We ran r2SCAN meta-GGA on PbAlAg2La [I4mm] (1 + 1 superlattice) and found that its density is 8.266 g/cm³, its mean distance to the nearest neighbour is 2.790 Å, its lattice constant a is 4.567 Å, its lattice constant c is 11.34 Å, its mean distance from Al to its 5 nearest neighbours is 2.612 Å and its mean distance from Pb to its 5 nearest neighbours is 2.840 Å.

We ran HSE06 hybrid DFT on GaAlCuAgSe2Te2 [P2] (2 + 2 superlattice) and found that its density is 5.367 g/cm³, its mean distance to the nearest neighbour is 2.515 Å, its lattice constant a is 5.980 Å, its lattice constant b is 11.58 Å, its lattice constant c is 6.087 Å and its β of the conventional cell is 90.40 °.

When Zr2Hf2C2SeS [P3m1] (2 + 2 superlattice) is calculated with r2SCAN meta-GGA, the density is 8.936 g/cm³, the mean distance to the nearest neighbour is 2.412 Å, the lattice constant a is 3.429 Å, the lattice constant c is 24.62 Å, the mean distance from S to its 6 nearest neighbours is 2.682 Å and the mean distance from Se to its 6 nearest neighbours is 2.773 Å.

When TiNi2Pt2 [P2/m] (1 + 1 superlattice) is calculated with r2SCAN meta-GGA, the density is 13.59 g/cm³, the mean distance to the nearest neighbour is 2.630 Å, the lattice constant a is 4.542 Å, the lattice constant b is 2.750 Å, the lattice constant c is 10.91 Å and the β of the conventional cell is 94.96 °.

We ran DFT (PBEsol) on Ni3Mo [Pm-3m] and found that its density is 9.736 g/cm³, its mean distance to the nearest neighbour is 2.541 Å, its lattice constant a is 3.593 Å and its mean distance from Ni to its 12 nearest neighbours is 2.541 Å.

When In2CaSr2Sb4 [C2/m] is calculated with r2SCAN meta-GGA, the density is 5.260 g/cm³, the mean distance to the nearest neighbour is 3.017 Å, the lattice constant a is 16.92 Å, the lattice constant b is 4.595 Å, the lattice constant c is 7.942 Å and the β of the conventional cell is 107.7 °.

When ZrHfSiGeSe8 [P2] (2 + 2 superlattice) is calculated with r2SCAN meta-GGA, the density is 6.157 g/cm³, the mean distance to the nearest neighbour is 2.430 Å, the lattice constant a is 6.221 Å, the lattice constant b is 13.96 Å, the lattice constant c is 6.223 Å and the β of the conventional cell is 90.06 °.

We ran r2SCAN meta-GGA on Au2SrBaP2 [Pmm2] (2 + 2 superlattice) and found that its density is 7.666 g/cm³, its mean distance to the nearest neighbour is 2.731 Å, its lattice constant a is 4.419 Å, its lattice constant b is 4.422 Å, its lattice constant c is 15.10 Å and its mean distance from Sr to its 12 nearest neighbours is 3.348 Å.

We ran r2SCAN meta-GGA on SnSi4C [Cm] and found that its density is 3.706 g/cm³, its mean distance to the nearest neighbour is 2.123 Å, its lattice constant a is 12.44 Å, its lattice constant b is 3.628 Å, its lattice constant c is 5.313 Å and its β of the conventional cell is 114.7 °.

We ran r2SCAN meta-GGA on Al2RuCu [P4/mmm] (1 + 1 superlattice) and found that its density is 6.916 g/cm³, its mean distance to the nearest neighbour is 2.564 Å, its lattice constant a is 3.042 Å, its lattice constant c is 5.669 Å, its mean distance from Ru to its 8 nearest neighbours is 2.552 Å and its mean distance from Cu to its 8 nearest neighbours is 2.601 Å.

In the lab, Nb3Sb (Pm-3n) shows a density of 9.126 g/cm³ (β-W) and a = 5.262 Å (A15). We ran r2SCAN meta-GGA on Cr3Si-type Nb3Sb and found that its density is 9.033 g/cm³, its mean distance to the nearest neighbour is 2.718 Å, its lattice constant a is 5.280 Å and its mean distance from Sb to its 12 nearest neighbours is 2.952 Å.

We ran r2SCAN meta-GGA on GaAlCo2Sc [Cmme] (2 + 2 superlattice) and found that its density is 5.768 g/cm³, its mean distance to the nearest neighbour is 2.433 Å, its lattice constant a is 5.619 Å, its lattice constant b is 9.469 Å, its lattice constant c is 11.23 Å and its mean distance from Ga to its 5 nearest neighbours is 2.316 Å.